{"compound": "monoclinic HfO2", "system": "Lu_Hf-Ti_Hf complex, charge +2, spin 3/2, about C1 symmetry, nucleus: Ti with 7 O at 1.83 to 2.21 Å, part of the defect, 2.12 Å from the atom with the most spin", "method": "DD-PBE0 on HSE06 geometries", "remark": "transition-metal guests' couplings missed their lab check; the orbital term is left out, and may be large", "axial component of the ⁴⁷Ti hyperfine tensor, (A∥ − a_iso)/2 [MHz]": -0.05}